DFT results

Calculations on the gas-phase ligand-exchange reaction NiHCl + SiH4 → NiH2 + SiH3Cl with ωB97X-D3(BJ) yield a length of the newly formed Si–Cl bond in the second product of 2.05 Å, a BO_Mayer(Si–Cl) of the new bond in product 2 of 1.13 and a Si Hirshfeld charge (product 2) of 0.34 e.